{"formula": "amorphous In-Ga oxide (In:Ga = 1:1)", "case": "O atom (bonded to 1 In and 2 Ga; 3.76 Å from the defect) at interstitial H (charge +1; as a hydroxyl; nearest metals Ga at 2.4 Å, Ga at 2.7 Å, In at 2.8 Å, In at 2.8 Å and In at 2.8 Å)", "xc": "HSE06 on r²SCAN geometries", "remark": "such values missed their lab check; a learned potential made the glass", "C_Q (e²qQ/h) of ¹⁷O [MHz]": 5.18}
{"formula": "hydroxylated m-HfO2(-111) with 2.3 terminal OH, 2.3 bridging OH and 2.3 H2O per nm²", "case": "surface Hf atom (bonded to 6 O, and to N of the adsorbate; 1.9 Å below the adsorbate-free surface's top heavy atom) beside intact adsorbed Hf(NMe2)4, surface coverage 0.76 nm⁻²", "xc": "HSE06 ΔSCF on r²SCAN+rVV10 geometries", "remark": "its lab check passed, but had no case like this; its calibration, in a metal, may not carry over; at best metastable, as a reacted form is lower; a bond of the surface opens; less sure for a transition metal in a compound", "BE(Hf 4f7/2) relative to E_vac of the surface prior to adsorption (single-line experimental calibration) [eV]": 20.93}
{"formula": "β-Si3N4(0001) with surface densities of 6.0 nm⁻² for NH2 and 6.0 nm⁻² for NH", "case": "band of the twist of NH2 bonded to two Si (mixed with the Mo-N stretch of N bonded to Mo and Si; Si-N stretch of N bonded to Mo and Si; one mode per cell) at the reacting site after the step N-MoF5* + N2H4 → N-MoF4(NHNH2)* + HF (earlier: MoF6 binds at N-H and loses F as HF; one surface proton had also moved), cell area 1.5 nm²", "xc": "GGA-PBEsol", "remark": "not checked against measurements; the product may have lower forms", "IR intensity per cell with the field normal to the surface [km/mol]": 27}
{"formula": "the gas-phase ion-pair formation e⁻ + Co(OAc)3 → Co(OAc)2⁺ + OAc⁻ + e⁻", "xc": "r²SCAN-D4//ωB97X-D3(BJ)", "remark": "not checked against measurements", "thermodynamic threshold energy at 0 K [eV]": 7.76}
{"formula": "gaseous TiCl3(hfac)", "case": "name: trichloro(hexafluoroacetylacetonato)titanium", "xc": "G0W0@ωB97X-D3(BJ)//ωB97X-D3(BJ)", "remark": "not checked against measurements", "binding energy of occupied level 7, counted from the highest, with levels of like energy grouped [eV]": 13.2, "binding energy of occupied level 8, counted from the highest, with levels of like energy grouped [eV]": 13.2, "binding energy of occupied level 9, counted from the highest, with levels of like energy grouped [eV]": 13.5, "binding energy of occupied level 10, counted from the highest, with levels of like energy grouped [eV]": 13.6, "binding energy of occupied level 11, counted from the highest, with levels of like energy grouped [eV]": 15.5, "binding energy of occupied level 12, counted from the highest, with levels of like energy grouped [eV]": 15.8}
{"formula": "amorphous indium gallium zinc oxide with an atomic ratio of In:Ga:Zn = 2:3:1", "case": "O atom (bonded to 4 In; 3.64 Å from the defect) at an O vacancy (charge 0; the missing O was bonded to 2 In, 1 Ga and 1 Zn; nearest metals Zn at 1.6 Å, Ga at 1.7 Å, In at 2.4 Å, In at 2.6 Å and In at 3.5 Å)", "xc": "LAK on r²SCAN geometries", "remark": "such values missed their lab check; a learned potential made the glass; the sign means little, as η is near 1", "C_Q (e²qQ/h) of ¹⁷O [MHz]": 1.55}
{"formula": "the gas-phase protolysis Rh(Me-amd)(CO)2 + N2H4 → Rh(NH2NH)(CO)2 + HMe-amd", "case": "HMe-amd: N,N'-dimethylacetamidine, Me-amd: N,N'-dimethylacetamidinate", "xc": "ωB97M-V//ωB97X-D3(BJ)", "remark": "this method missed its lab check on activation energies; the saddle lies below the separated products", "ΔH‡ (298 K, singlet path, vs. separated reactants) [kJ/mol]": -20.7}
{"formula": "RuAl", "sg": "Pm-3m, #221", "case": "random substitution of ruthenium by fluorine, 6.1 defects per 100 lattice sites, i.e. 12% of the Ru sublattice", "xc": "r²SCAN on PBEsol geometries", "remark": "many defects may have changed form on relaxing; not fully relaxed", "g(EF), electronic density of states per atom at the Fermi level [states/(eV atom)]": 0.66}
{"formula": "non-crystalline Ga-Zn oxide of metal composition Ga:Zn = 2:1", "case": "O atom (bonded to 2 Ga and 1 Zn; 3.19 Å from the defect) at an O vacancy (charge 0; the missing O was bonded to 2 Ga and 1 Zn; nearest metals Ga at 1.6 Å, Zn at 1.8 Å, Ga at 2.3 Å, Ga at 2.5 Å and Zn at 3.4 Å)", "xc": "LAK on r²SCAN geometries", "remark": "such values missed their lab check; a learned potential made the glass", "C_Q (e²qQ/h) of ¹⁷O [MHz]": 4.18}
{"formula": "RhSi", "sg": "Pnma, #62", "case": "He interstitial migration, kick-out of Si by He, fastest direction [010], p(He) = 1 bar, dilute limit, no compound formation", "xc": "RPBE + harmonic transition-state theory on rescaled r²SCAN geometries and vibrations", "remark": "not checked against measurements", "log10 permeability in atoms/(m·s) at 100 °C": -46.6, "log10 permeability in atoms/(m·s) at 400 °C": -18.7, "log10 permeability in atoms/(m·s) at 800 °C": -5.7}
{"formula": "InAs (F-43m) with F on 3.12% of the As sites (5.6×10²⁰ cm⁻³)", "case": "periodic array of neutral dopants, at the undoped r2SCAN+rVV10 lattice, second-lowest competing form, site symmetry -43m", "xc": "r2SCAN meta-GGA", "remark": "not checked against measurements", "relative energy with respect to the preferred configuration with site symmetry mm2 [eV]": 0.68, "mean nearest-neighbour distance of fluorine [Å]": 2.461, "off-site displacement of the fluorine atom [Å]": 0.00}
{"formula": "bare anatase TiO2(101)", "case": "C atom (in CH3; bonded to 3 H, and to Ti of the surface; one of 2 alike) of the adsorbed product of the step AlMe2* → AlMe* + Me* (earlier: AlMe3 monomer dissociates at its bond to Me), coverage 0.86 per nm²", "xc": "r²SCAN+rVV10", "remark": "the product may have lower forms", "interatomic distance between bonded C and H atoms [Å]": 1.09, "r(C_ads–Ti_surf) [Å]": 2.07, "height above the topmost non-hydrogen atom of the adsorbate-free surface [Å]": 1.6}
{"formula": "Ta5N6", "sg": "P63/mcm, #193", "case": "H interstitial migration, highest TS for [001] diffusion, H–N coordination number 1", "xc": "r2SCAN meta-GGA", "remark": "the real crystal is probably full of vacancies, unlike this ideal one", "minimum H-N distance [Å]": 1.42, "H offset from the nearest ideal N position [Å]": 1.43, "H jump distance [Å]": 2.29}
{"formula": "lone Ta adatom at a step of V(110) whose edge runs along a close-packed row", "xc": "GGA-PBEsol", "remark": "the same calculation in r2SCAN+rVV10 missed its lab check on barriers; the adatom is metastable, as it's lower once it enters or rearranges the surface", "upper-terrace diffusion barrier (hopping) [eV]": 0.200, "barrier to adatom hopping along the ascending step edge, on the lower terrace side [eV]": 0.257, "hopping barrier for interlayer transport down the step, measured from the upper-edge site [eV]": 1.571, "EES (hopping), descent saddle relative to terrace saddle [eV]": 1.393, "exchange barrier for interlayer transport down the step, measured from the upper-edge site [eV]": 0.073, "Ehrlich-Schwoebel (ES) barrier, exchange mechanism, as descent saddle minus terrace saddle [eV]": -0.105}
{"formula": "a-SiO2 with a surface fluorine concentration of 4.1 at./nm²", "case": "etch step (*O)2SiF2 + H2O(g) → (*O)SiF2(OH) + *OH (H2O breaking the Si-O back bond; once the site has reacted with 1 HF), site: Si, initial bonds: F 1.56 Å, F 1.57 Å, O 1.60 Å, O 1.60 Å, bond broken: 1.60 Å, cell area: 1.45 nm²", "xc": "r²SCAN+rVV10", "remark": "one patch of a glass that a learned potential made; one site of one small amorphous model; the surface is metastable, as it has a lower form; charges from the smooth valence density", "net Bader charge on the atoms originating from the gas at the transition state [e]": -0.03, "sum of the Bader charges of the atoms from the gas phase (products adsorbed) [e]": -0.06}
{"formula": "Si2H6* → 2SiH3* step on Si-terminated TaSi2(10-12) + 11.8 Si/nm²", "case": "surface cell area 1.53 nm²", "xc": "optB88-vdW//rev-vdW-DF2", "remark": "the same calculation in rev-vdW-DF2 missed its lab check on clean surfaces' barriers", "activation barrier relative to the adsorbed reactant [eV]": 1.13, "activation barrier for the back reaction starting from separately adsorbed products [eV]": 2.39, "transition-state energy referenced to the vapour-phase reactant [eV]": 0.57}
{"formula": "Ba:Hf0.5Zr0.5O2 in the antipolar Pbca phase, 3.12 cation% Ba, with compensating V_O on 1.56% of O sites", "case": "on a (111) polar-phase template at +2% epitaxial strain, in its own energetically favored orientation, one Zr16Hf15BaO63 quasirandom configuration", "xc": "DFT-LDA", "remark": "not checked against measurements", "energy relative to the polar o-phase (Pca2_1) film [meV per formula unit]": -3.9}
{"formula": "Ni2Al3", "sg": "P-3m1", "case": "Ga on Al's site, the lowest of the inequivalent sites", "xc": "RPBE on r²SCAN geometries", "remark": "not checked against measurements", "dissolution energy of Ga with elemental bulk Ga and Al as reference states [eV]": 0.32}
{"formula": "CH2CN(ads) → CH2(ads) + CN(ads) on mixed-terminated (Hf/N) HfN(100)", "xc": "RPBE//rev-vdW-DF2", "remark": "not checked against measurements", "surface reaction energy ΔE, each adsorbate in its own cell [eV]": 0.73}
{"formula": "HfZrO4", "sg": "Pc, #7", "case": "interstitial H neighboring an Y-on-Zr substitution (H_i–Y_Zr), polar orthorhombic phase, Hf and Zr in alternate (001) planes, charge +1, spin 1/2, about C1 symmetry, nucleus: Hf with 7 O at 2.05 to 2.22 Å, 2.15 Å from the atom with the most spin", "xc": "DD-PBE0 on HSE06 geometries", "remark": "a lower, rearranged state exists; the isotropic part lacks core polarization", "¹⁷⁷Hf isotropic hyperfine parameter a_iso [MHz]": -21.1, "axial part (A∥ − A_iso)/2 of the ¹⁷⁷Hf hyperfine tensor [MHz]": 0.67}
{"formula": "near-interfacial O_i defect in an a-HfO2/a-In2O3 stack", "case": "2.9 Å inward from interface 2 in amorphous In2O3, bonded to 1 Hf + 2 In at q = +1 and to 4 In at q = -2", "xc": "TASK", "remark": "one site in one model; the defect moves or rebonds away from this site; not converged with the cell's size; its depth differs with its charge; the same calculation in HSE06 missed its lab check", "disproportionation energy U_eff for 2 D^q → D^(q+1) + D^(q−1), q = -1 [eV]": -1.09}
{"formula": "uncovered (0001) face of cobalt", "case": "surface Co atom (bonded to 9 Co, and to Zr of the adsorbate; 0.2 Å below the adsorbate-free surface's top heavy atom) beside intact adsorbed ZrCl4, surface coverage 1.19 nm⁻²", "xc": "PBEsol ΔSCF on r²SCAN+rVV10 geometries", "remark": "its lab check passed, but had no case like this; its calibration, in a metal, may not carry over; about the mean of a spin-split line", "EB(Co 2p3/2) (EF = 0, calibrated to one experimental line) [eV]": 778.42}
{"formula": "amorphous indium gallium zinc oxide with an atomic ratio of In:Ga:Zn = 1:2:1", "case": "O atom (of a hydroxyl; neighbours Ga at 1.88 Å (which has 4 O), Ga at 2.04 Å (3 O); H at 0.972 Å; 0.97 Å from the defect) at interstitial H (charge -1; as a hydroxyl; nearest metals Ga at 2.4 Å, Ga at 2.5 Å, In at 3.1 Å, Ga at 3.3 Å and Ga at 3.3 Å)", "xc": "LAK on r²SCAN geometries", "remark": "such values missed their lab check; a learned potential made the glass; metals trap two of the electrons, and in HSE06 such forms are almost never as stable as charge +1; includes a lasting rearrangement of the glass", "C_Q (e²qQ/h) of ¹⁷O [MHz]": -6.35, "EFG asymmetry parameter η": 0.73}
{"formula": "cubic Y2O3", "sg": "Ia-3", "case": "Si on Y's site next to interstitial H, charge +1, spin 1/2, on the Y site with 6 O at a mean 2.28 Å, about C1 symmetry, nucleus: O with 1 Si at 1.67 Å and 3 Y at 2.36 to 2.54 Å, 1.67 Å from the atom with the most spin", "xc": "PBEsol on HSE06 geometries", "remark": "this charge is never the stable one", "isotropic ¹⁷O hyperfine constant A_iso [MHz]": -52.3, "A_dip(¹⁷O) (A∥ = A_iso + 2A_dip) [MHz]": -9.98, "¹⁷O CQ [MHz]": -2.84, "integrated spin magnetization in the atom's Voronoi volume [electrons]": 0.067}